DFT results

We ran r2SCAN meta-GGA on Zn3BeS4 (P-43m) and found that its average phonon frequency of the Zn atoms is 155 cm⁻¹, its average phonon frequency of the Be atoms is 454 cm⁻¹ and its average phonon frequency of the S atoms is 282 cm⁻¹.
We ran r2SCAN+rVV10 on Sn3O4 (P21/c) and found that its average phonon frequency of the Sn atoms is 165 cm⁻¹ and its average phonon frequency of the O atoms is 433 cm⁻¹.